Calculated properties

| formula | symmetry | theory | remark | energy of mixing from Co2Pt3NiCu2 and Co2Pt3NiAu2 in the C2/m structure [meV/atom] |
|---|---|---|---|---|
| Co2Pt3NiCuAu | P-1 | HSE12 | doubtful: it includes the strain energy of another functional's geometry | -3.551 |